Calculated properties

[r2SCAN+rVV10] BiCrF6 (R-3): calculated largest Eg near the Fermi energy = 2.928 eV, calculated highest occupied to lowest unoccupied eigenvalue gap = 2.928 eV